| crystal | case | method | remark | result |
|---|---|---|---|---|
| heavily sulfur-doped GaSb (F-43m, 1.1×10²¹ dopant atoms/cm³ on 6.25% of the antimony sites) | periodic doping, neutral charge state, lattice vectors held at pristine r2SCAN+rVV10 values, SOC off | TASK on r2SCAN geometries | the same calculation in HSE06 missed its lab check | rise of the absorption edge (undoped host with as many electrons in rigid bands) 0.775 eV; optical effective mass (undoped host with as many electrons in rigid bands) 0.204 m_e; unscreened plasma energy (undoped host with as many electrons in rigid bands) 2.73 eV |
| MgZnO2 (Pmc21) with Sb on 6.25% of the Zn sites (1.3×10²¹ cm⁻³) | ordered alloy, periodic array of neutral dopants, at the undoped r2SCAN lattice, site symmetry m, no spin-orbit coupling | HSE06 on r2SCAN geometries | this method missed its lab check; another form is close in energy, and other methods may prefer it | rise of the absorption edge (undoped host with as many electrons in rigid bands) 1.117 eV; optical effective mass (undoped host with as many electrons in rigid bands) 0.488 m_e; unscreened plasma energy (undoped host with as many electrons in rigid bands) 1.93 eV |
| GaAlAs2 (P-4m2) with Cd on 12.5% of the Al sites (1.4×10²¹ cm⁻³) | ordered alloy, periodic array of neutral dopants, at the undoped r2SCAN lattice, no spin-orbit coupling | HSE06 on r2SCAN geometries | this method missed its lab check | rise of the absorption edge (undoped host with as many holes in rigid bands) 0.389 eV; optical effective mass (undoped host with as many holes in rigid bands) 0.494 m_e; unscreened plasma energy (undoped host with as many holes in rigid bands) 1.95 eV |
| wurtzite CdSe (P63mc) with Ga on 6.25% of the Cd sites (1.1×10²¹ cm⁻³) | periodic array of neutral dopants, at the undoped r2SCAN+rVV10 lattice, no spin-orbit coupling | HSE06 on r2SCAN geometries | this method missed its lab check | rise of the absorption edge (undoped host with as many electrons in rigid bands) 1.606 eV; optical effective mass (undoped host with as many electrons in rigid bands) 0.443 m_e; unscreened plasma energy (undoped host with as many electrons in rigid bands) 1.85 eV |
| orthorhombic MgZnO₂ (Pmc2₁) doped with Cl at 1.56% of the O sites, i.e. 6.6×10²⁰ Cl per cm³ | ordered alloy, periodic array of neutral dopants, site beside 2 Mg and 2 Zn, at the undoped r2SCAN lattice, site symmetry m, no spin-orbit coupling | LAK on r2SCAN geometries | the same calculation in HSE06 missed its lab check; another form is close in energy, and other methods may prefer it | rise of the absorption edge (undoped host with as many electrons in rigid bands) 0.746 eV; optical effective mass (undoped host with as many electrons in rigid bands) 0.441 m_e; unscreened plasma energy (undoped host with as many electrons in rigid bands) 1.44 eV |
| c-ZnS:Al (F-43m) with Al_Zn on 6.25% of Zn sites, 1.6×10²¹ cm⁻³ | neutral dopants in a periodic supercell, undoped r2SCAN lattice parameters, without SOC | LAK on r2SCAN geometries | the same calculation in HSE06 missed its lab check; the sampled k-points may miss some valleys | rise of the absorption edge (undoped host with as many electrons in jellium) 1.224 eV; optical effective mass (undoped host with as many electrons in jellium) 0.520 m_e; unscreened plasma energy (undoped host with as many electrons in jellium) 2.06 eV |
| Cd-substituted γ-InSe (R3m, 2% Cd on the In site, 3.4×10²⁰ cm⁻³) | layered bulk, q = 0 dopants in a periodic supercell, site adjacent to 3 Se and 1 In on the +z side of its layer, cell fixed at the host r2SCAN+rVV10 lattice, dopant site 3m, spin-orbit coupling not included | r2SCAN on r2SCAN+rVV10 geometries | the same calculation in HSE06 missed its lab check; another form is close in energy, and other methods may prefer it | rise of the absorption edge (undoped host with as many holes in rigid bands) 0.469 eV; optical effective mass (undoped host with as many holes in rigid bands) 0.488 m_e; unscreened plasma energy (undoped host with as many holes in rigid bands) 0.980 eV |
| MgZnO2 (Pmc21) with Ce on 12.5% of the Mg sites (2.6×10²¹ cm⁻³) | ordered alloy, periodic array of neutral dopants, at the undoped r2SCAN lattice, no spin-orbit coupling | HSE06 on r2SCAN geometries | this method missed its lab check | rise of the absorption edge (undoped host with as many electrons in rigid bands) 1.617 eV; optical effective mass (undoped host with as many electrons in rigid bands) 0.575 m_e; unscreened plasma energy (undoped host with as many electrons in rigid bands) 2.52 eV |